Calculated properties

Calculations on the reaction MoCp2H2 → C10H11Mo* + H* (by C-H scission; MoCp2H2 = bis(cyclopentadienyl)dihydridomolybdenum) at a full inhibitor layer of acetylacetone (enol) (bound by Hacac → C5H7O2* + ½ H2; 3.3 per nm²), less one molecule per cell, on clean (110) surface of molybdenum (slab cell with a surface area of 1.54 nm²) with r²SCAN+rVV10 (remark: not checked against measurements; the top may be a constrained point on the way into the layer) yield an energy of the transition state with respect to the separated reactants of 1.07 eV, an activation energy Ea referenced to the adsorbed state of 1.90 eV and a shift of the transition-state energy by the inhibitor, inhibited less uninhibited surface, each at its best site of 4.17 eV.
With transition-state theory on optB88-vdW//r²SCAN+rVV10, we obtain for the reaction [CH3O3S]* + Hf(NMe2)4 → NMe2* + [CH3O3S]Hf(NMe2)3 (Hf(NMe2)4 = tetrakis(dimethylamido)hafnium) at a full inhibitor layer of methanesulfonic acid (bound by MeSO3H + OH* → CH3SO3* + H2O; 3.4 per nm²), less one molecule per cell, on a-SiO₂ with a surface OH coverage of 4.1 per nm² (cell footprint 1.45 nm², gas pressure set to 10 Pa) (remark: not checked against measurements; a higher saddle may lie on the way; an unconfirmed saddle; one patch of a glass that a learned potential made; the slab has a lower form; with estimated vibrations) a log10(k/s⁻¹) from the adsorbed state at 250 °C of 11.5.
Calculations on the Vac_Zn–Vac_O pair in ZnGaInO₄ (P2/m, monoclinic) (ordered-cation model, O site with local environment Ga×2, Zn×2, mean 1.99 Å, N↑ − N↓ equivalent to 1 μB at q = +1 and 0 μB at q = 0) with DD-r²SCAN (remark: one charge is never the lowest (negative U)) yield a (+1/0) CTL above the VBM of 1.21 eV and a donor ionization energy (+1/0) of 2.88 eV.
With ωB97M-V//r²SCAN+rVV10, we obtain for the reaction Hf* + 4 F* + CF3COOH(g) → Hf vacancy + HfF3(CF3COO)(g) + HF(g) at a top Hf atom (originally bonded to already come out onto the surface, 6.3 Å from its site, and has 6 F) on fluorinated monoclinic HfO₂(-111) surface at a F coverage of 18.3 nm⁻² (for a reconstructed variant of the surface, lateral cell area 1.31 nm²) (remark: r2SCAN+rVV10 missed its lab check on which materials etch; the surface has many rebuilt forms, and lower ones may exist; the surface is metastable, as it has a lower form) an overall ΔE per removed atom of 3.18 eV.
Calculations on the etch step (*Si)2(*SiH)SiCl + Cl2(g) → (*Si)2SiCl2 + *SiHCl (Cl2 breaking the Si-Si dimer bond) on mono-H-terminated Si(100)-(2×1) (one H bonded to each dimer atom) (A = 1.18 nm² per surface cell) with RPBE//r²SCAN+rVV10 (remark: r2SCAN+rVV10 missed its lab check on barriers; a lower path may exist) yield an activation energy Ea, referenced to the adsorbed state of 0.52 eV, an ETS − E_separated reactants of 0.64 eV, an activation energy of the reverse reaction of 2.90 eV and a maximum energy climb along the reaction path, from any state to a later one of 0.64 eV.
Calculations on F⁻-mediated splitting of TaO(OH)₂-OTaO(OH)₂ (Ta₂O₅ model cluster) at its Ta–O bond under aqueous conditions (microsolvated by 3 extra waters, 1 mol/L etchant, metal binds the entering ligand first) with B3LYP-D4/C-PCM (remark: this method missed its lab check; the metal has fewer neighbors than in many solids, so may react far more easily than its film; the metal may hold too few waters; ωB97M-V's barriers on metals are below measured ones; forms with a further bridge, which can be much lower, were left out) yield an increase in Gibbs energy at 25 °C across the pair of points setting the barrier in ωB97M-V of 50.6 kJ mol⁻¹.
Calculations on interstitial C in an amorphous Al₂O₃ stack with Mo(110) electrodes on both sides and 6.2 extra O per nm² (in the outermost electrode plane at interface 1, 8.9×10¹³ cm⁻²) with DFT-r2SCAN (remark: one site in one model) yield a nearest-neighbour distance of the C atom (C–Mo) of 1.97 Å and a Bader charge on C of -1.47 e.
Calculations on an O atom (bonded to 1 Ga and 3 Zn; 3.85 Å from the defect) at interstitial H (charge +1; as a hydroxyl; nearest metals Zn at 2.5 Å, Zn at 2.5 Å, Zn at 2.6 Å, Zn at 2.7 Å and Ga at 3.2 Å) in a-In–Ga–Zn–O with cation ratio In:Ga:Zn = 1:1:4 with LAK on r²SCAN geometries (remark: such values missed their lab check; a learned potential made the glass) yield a ¹⁷O quadrupole coupling constant (C_Q) of 2.36 MHz.
With r²SCAN ΔSCF on r²SCAN+rVV10 geometries, we obtain for a C atom (in C2H7N, which has no bond to the surface; bonded to 3 H and N; one of 2 alike) of reacted Sn(NMe2)4 (split into C6H18N3Sn (on Ru) and C2H7N (with H from the slab, with no bond to the surface)) on Ru(0001) slab with H adatoms in threefold fcc sites at full monolayer coverage (adsorbed at an areal density of 0.99/nm²) (remark: not checked against measurements; other products may be lower; a charge-transfer final state, so the main line may lie higher) a ΔBE(C 1s) relative to C bound to 3 H and N in TDMASn vapor after adding the pre-adsorption work function φ of -0.59 eV and a final-state (screening) part of the C 1s shift (relative to C bonded to 3 H and N in gaseous Sn(NMe2)4, after adding the adsorbate-free surface's work function) of -1.55 eV.